r²SCAN + spin-orbit coupling predicts that MnRuPtZn (space group F-43m) has a magnetic anisotropy constant K of 5.39 MJ/m³ and a magnetocrystalline energy of 1.9 meV per magnetic atom.